Simulation summary

Q: What does DFT (r2SCAN) give for Na2LiPdF6 in P21/c?
A: The conduction-band effective mass is 26.00 m_e.